Calculated properties

With r2SCAN, we obtain for tetragonal PtRhRu2 (space group P4mm) a density of states within about 0.2 eV of the Fermi energy of 1.067 states/eV per atom and a ⟨v_F⟩ of 4.986 10⁵ m/s.
With r2SCAN, we obtain for Si7C5Ge2 (space group I-4m2) a density of states within about 0.4 eV of the Fermi energy of 0.165 states/eV per atom.
With r2SCAN+D3(BJ), we obtain for triclinic ordered MoSe1.5Te0.25S0.25 (space group P1) a heat of formation of -0.61 eV atom⁻¹.
Calculations on platinum at the copper position in tetragonal CuAgSr (space group I-4m2) (1/10 substitution) with HSE06 yield an energy of substitution of -1.34 eV.
Calculations on Pd substituting for Ni (site 2 of 2) in Co7Ni2Cu (space group P3m1) (25% Pd) with MVS yield a density of states within about 0.4 eV of the Fermi energy of 0.834 states/eV per atom, a spin polarization near E_F of -69.19 %, a total spin moment per cell of 27.61 μB and a highest spin magnetic moment among all atomic sites of 1.907 μB.
With HSE06, we obtain for the (110) surface of tetragonal ZrHf4C2N3 (space group I4mm) (film thickness 4.6 Å) (remark: doubtful) a WF of 2.92 eV.
In experiments on MgTe (phase not stated), the density is 3.86 g/cm³. With r2SCAN, we obtain for rock-salt MgTe a cell parameter a of 5.944 Å, a ρ_calc of 4.804 g/cm3, an average nearest-neighbour interatomic distance of 2.972 Å and a mean nearest-neighbour (NN) distance of magnesium for a coordination number of 6 of 2.972 Å.
With v2-sregTM, we obtain for tetragonal SnZn2Sc2 (space group P4/mbm) (remark: doubtful) a density of states within about 0.2 eV of the Fermi energy of 0.489 states/eV per atom.
With HSE06, we obtain for tetragonal Al5Co4Ru (space group P4/mmm) (remark: doubtful: it includes the strain energy of another functional's geometry) a heat of formation of -0.53 eV atom⁻¹.
With r2SCAN, we obtain for the (11-20) surface of trigonal NbZnF6 (space group P312) (film thickness 10.0 Å) an average nearest-neighbour interatomic distance of 1.927 Å, a film thickness measured between the outermost atomic centers of 10.37 Å and a min. internuclear distance of 1.776 Å.
Calculations on the (010) surface of orthorhombic Mn6V5Si (space group Cmmm) (film thickness 12.0 Å) with PET-OMat-S (machine-learned potential) yield a specific surface energy of 3.01 J m-2.
Calculations on a neutral Si vacancy in Ge5Si2C (space group Cmm2) (32-atom cell) with LDA yield a density of states within about 0.4 eV of the Fermi energy of 0.260 states/eV per atom.
Calculations on the (100) surface of monoclinic Sc5S2 (space group C2/c) (film thickness 14.5 Å) with r2SCAN yield a computed band gap E_g of 0.00 eV.
Calculations on a neutral Te interstitial in Ba2GeTe5 (space group Cm) (32-atom cell, from the pure elements) with r2SCAN (remark: doubtful: it includes the strain energy of another functional's geometry) yield a defect formation enthalpy ΔH_f of 0.73 eV.
With HSE06+D3(BJ), we obtain for hexagonal Bi2Ge3O9 (space group P6_3/m) a computed largest spacing between adjacent energy levels near the Fermi level of 4.505 eV and a computed E_gap (HOMO-LUMO) of 4.505 eV.
With PBEsol, we obtain for a neutral Co vacancy in Hf3RhCo2 (space group P4/mmm) (24-atom cell, from the pure elements) a defect formation enthalpy ΔH_f of 1.30 eV.
Calculations on the (11-20) surface of InGaAl3P5 (space group R3m) (7.8 Å film) with LAK yield a conduction band minimum below the vacuum level of 3.98 eV.
With PBEsol, we obtain for a neutral vacancy on the sulfur sublattice (next to 1 Cd and 3 Zn) in trigonal Zn2CdS2Te (space group P3m1) (24-atom host supercell) a computed largest spacing between adjacent energy levels near the Fermi level of 0.737 eV and a computed E_gap (HOMO-LUMO) of 0.737 eV.
Calculations on the (010) surface of monoclinic Au4HfSc (space group C2/m) (film thickness 5.3 Å) with r2SCAN+SOC (remark: doubtful: it includes the strain energy of another functional's geometry) yield a specific surface energy of 1.94 J m-2.
Calculations on a neutral Se vacancy (site 2 of 3) in Ga4Se3Te3 (space group Cm) (30-atom cell, from the pure elements) with PBEsol yield a defect formation enthalpy ΔH_f of 1.98 eV.
With HSE06, we obtain for germanium at the gallium position in rhombohedral Ga2AuLa (space group R-3m) (1/16 substitution) a density of states within about 0.4 eV of the Fermi energy of 0.363 states/eV per atom.
Calculations on monoclinic SnWS2Se2 (space group Cm) with r2SCAN+rVV10 yield a volume per atom of 22.5 Å^3/atom.
With PBEsol, we obtain for the (110) surface of tetragonal Ni2HfCa (space group P4/mmm) (film thickness 9.1 Å) a specific surface energy of 1.25 J m-2.
Calculations on orthorhombic Pd4InSb3 (space group Imm2) with r2SCAN+SOC yield a density of states within about 0.4 eV of the Fermi energy of 0.420 states/eV per atom.
With HSE06, we obtain for the (11-20) surface of trigonal Hf2S (space group P-3m1) (film thickness 5.1 Å) a computed band gap E_g of 0.00 eV.
Calculations on Re substituting for Pd in PdSe2 (space group Pa-3) (1 in 8) with PBEsol yield a density of states within about 0.4 eV of the Fermi energy of 0.554 states/eV per atom.
With r2SCAN, we obtain for the (0001) surface of D024 ZrPd3 (space group P63/mmc) (16.1 Å film) a WF of 4.63 eV.
With WC, we obtain for a neutral carbon interstitial in monoclinic Zr5N5O2 (space group C2/m) (36-atom host supercell) a density of states within about 0.4 eV of the Fermi energy of 0.094 states/eV per atom.
With HSE06, we obtain for the (10-10) surface of trigonal Rh3Mn2Sb (space group P-3m1) (film thickness 15.0 Å) a WF of 4.25 eV.
Measurements on undoped ZnTe (F-43m) find a band gap of 2.28 eV (298 K). Calculations on rhodium at the zinc position in ZnTe (1/16 substitution) with HSE03 (remark: doubtful) yield a computed largest spacing between adjacent energy levels near the Fermi level of 0.984 eV.
With r2SCAN+SOC, we obtain for the (11-20) surface of Hf2ZrSiC4 (space group P3m1) (7.0 Å film) (remark: doubtful: it includes the strain energy of another functional's geometry) a specific surface energy of 1.80 J m-2.
Calculations on the (010) surface of Zr6N5O (space group C2/m) (4.8 Å film) with BLYP yield a density of states within about 0.2 eV of the Fermi energy of 0.734 states/eV per atom.